{"formula": "monoclinic C2I4O2Pt2", "sg": "C2/c, #15", "case": "-1.6% isotropic strain within the (010) plane", "xc": "sX-LDA", "computed band gap [eV]": 2.1}
{"formula": "tetragonal BaCrS2", "sg": "P4/nmm, #129", "case": "two-up, two-down spin sequence", "xc": "DFT-LDA", "maximum spin magnetic moment on a single atom [Bohr magnetons]": 2.849, "energy relative to the ferromagnetically initialized state [meV per Cr atom]": 16.18}
{"formula": "monoclinic Ge7Si", "sg": "Cm, #8", "case": "[100] axis strained uniaxially by +0.75%", "xc": "DFT (PBEsol)", "volume per atom [Å³ per atom]": 23}
{"formula": "AgH2OCl", "sg": "Pmma", "case": "+1% biaxial strain in the (001) plane", "xc": "DD-r2SCANH", "onset of the high-absorption region (α ≥ 10/μm) [eV]": 6.417, "589 nm reflectivity [%]": 6.684, "n at 589 nm": 1.697, "extinction coefficient at 589 nm": 0.000, "n at 193 nm": 2.098, "extinction coefficient at 193 nm": 0.152}
{"formula": "BaHfS3", "sg": "R-3", "xc": "MACE-MPA-0 (machine-learned potential)", "ΔH_f [eV per atom]": -1.8}
{"formula": "orthorhombic Zr3Bi2P", "sg": "Cmcm, #63", "xc": "r2SCAN+SOC", "remark": "doubtful: it includes the strain energy of another functional's geometry", "ΔH_f [eV per atom]": -0.7}
{"formula": "rhombohedral PdGeF6", "sg": "R-3m, #166", "xc": "DFT (PBEsol)", "remark": "doubtful", "conduction-band effective mass [mₑ]": 1.01}
{"formula": "orthorhombic MnSn4", "sg": "Fmmm, #69", "xc": "MVS", "computed band gap [eV]": 0.0}
{"formula": "tetragonal Gd2CoAl4Si2", "sg": "I4/mmm, #139", "xc": "MACE-MPA-0 (machine-learned potential)", "K_0 [GPa]": 95}
{"formula": "monoclinic K4InBrCl4", "sg": "Cm, #8", "case": "-1.2% isotropic strain within the (001) plane", "xc": "DFT (PBEsol)", "remark": "doubtful", "conduction-band effective mass [mₑ]": 0.59}
{"formula": "Ba2TiSnS6", "sg": "P4mm", "xc": "MGGAC", "computed band gap [eV]": 0.3}
{"formula": "Ga5Al3N4As4", "sg": "R3m", "xc": "r2SCAN meta-GGA", "volume per atom [Å³ per atom]": 17}